DFT results

| Formula | Symmetry | Case | Method | Remark | Result |
|---|---|---|---|---|---|
| orthorhombic RbO<sub>4</sub>Br | Pnma | (100) surface, 14.1 Å thick film | DFT (r2SCAN) | - | VBM depth below vacuum 7.19 eV |
| Mg4NiO5 | C2/m | - | vdW-DF2 | - | largest local magnetic moment (spin contribution) 1.541 μB |
| triclinic TaNb<sub>5</sub>AsP<sub>5</sub> | P1 | Se<sub>As</sub>, substitution level 1/4 | PET-OMAD-S (machine-learned potential) | - | substitutional energy -0.25 eV |
| α-TiCl3 | R-3 | sheet, 2 layers | rev-vdW-DF2 | - | average DOS within approximately ±0.2 eV of the Fermi level 0.688 states/eV per atom; spin polarization P close to the Fermi level 99.91 %; largest local magnetic moment (spin contribution) 0.835 μB |
| rhombohedral Sb<sub>3</sub>Te<sub>2</sub> | R-3m | (11-20) surface, 10.5 Å thick film | SCAN+rVV10 | - | work function Φ 4.81 eV |
| trigonal CoSeS | P3m1 | 2D sheet, 3 layers thick | DFT-LDA | - | average DOS within approximately ±0.2 eV of the Fermi level 0.675 states/eV per atom |
| tetragonal Ag<sub>8</sub>PdZnAl<sub>2</sub> | I4mm | two solute atoms far from each other | DFT (r2SCAN) | - | average DOS within approximately ±0.4 eV of the Fermi level 0.294 states/eV per atom |
| tetragonal Sc<sub>4</sub>CoRu<sub>3</sub>C<sub>8</sub> | I-42m | - | HISS | - | atomic volume 11.0 Å3/atom |
| rhombohedral RbAmO<sub>2</sub>F<sub>2</sub> | R-3m | (11-20) surface, 4.2 Å thick film | DFT (r2SCAN) | - | largest local magnetic moment (spin contribution) 3.427 μB |
| monoclinic Sc<sub>2</sub>V<sub>3</sub>O<sub>8</sub> | C2/m | - | MACE-MPA-0 (machine-learned potential) | - | isotropic shear modulus μ (Hill approximation) 49.09 GPa; modulus of elasticity (Hill average) 134.1 GPa; Poisson's ratio ν<sub>H</sub> in the Hill approximation 0.365; polycrystalline P-wave velocity 7.465 km s⁻¹; aggregate shear-wave velocity V<sub>S</sub> 3.438 km s⁻¹; θ<sub>D</sub>^el 512.3 K |
| CsNa2TaSe2S2 | Fmm2 | - | DFT (PBEsol) | - | total (electronic + ionic) dielectric constant 8.3 |
| monoclinic Sc<sub>3</sub>Pd<sub>2</sub>Ge<sub>4</sub> | C2/m | Al<sub>Ge</sub> (9-fold site), substitution level 1/12 | DFT-LDA | doubtful: it includes the strain energy of another functional's geometry | substitutional energy 0.36 eV |
| monoclinic CoPtSe<sub>4</sub> | P2/m | 2D sheet, 1-layer slab | LDA (VWN) | - | average DOS within approximately ±0.2 eV of the Fermi level 0.828 states/eV per atom |
| Co3Ni4 | I4/mmm | Ag substituting for Ni (site 2 of 2), 5% Ag | DFT (r2SCAN) | - | cell parameter a 2.474 Å; lattice parameter c 24.70 Å; average distance from the dopant site to its 12 nearest neighbors 2.565 Å; ΔV<sub>atom</sub>/V<sub>atom</sub> 1.853 % |
| tetragonal potassium orthovanadate | I-42m | - | HISS | - | computed energy band gap 5.94 eV |
| epsilon-FeSi-type nickel monosilicide | - | Be<sub>Si</sub>, substitution level 1/16 | PET-OMat-S (machine-learned potential) | - | substitutional energy -1.00 eV |
| monoclinic potassium dithiomolybdate | C2/c | (001) surface, 4.1 Å thick film | DFT (r2SCAN) | - | VBM depth below vacuum 5.94 eV |
| tetragonal LaYSc<sub>2</sub>Zn<sub>2</sub>In<sub>2</sub> | P-4m2 | - | DFT (PBEsol) | - | atomic volume 23.1 Å3/atom |
| tetragonal Ta<sub>3</sub>IrRu<sub>3</sub>Al | I4mm | - | DFT (r2SCAN) | - | heat of formation -0.57 eV per atom |
| NiC2N2Se2 | C2/m | - | DFT-LDA | - | largest local magnetic moment (spin contribution) 1.020 μB |
| rhombohedral Pd<sub>2</sub>AuBi<sub>4</sub> | R-3m | - | hybrid DFT (HSE06) | doubtful: it includes the strain energy of another functional's geometry | heat of formation -0.28 eV per atom |
| fergusonite YNbO4 | C2/c | Sr substituting for Y, 1 in 8 | DFT (r2SCAN) | - | substitutional energy 4.83 eV |
| Sc2CS | R-3m | neutral Sc vacancy, 28-atom cell, from the pure elements | DFT (r2SCAN) | - | ΔE<sub>f</sub> 7.84 eV |
| MnRh4CuGa2 | P4/mmm | neutral Cu-on-Mn antisite, 32-atom cell, from the pure elements | DFT (PBEsol) | not the ground state | ΔE<sub>f</sub> 0.43 eV |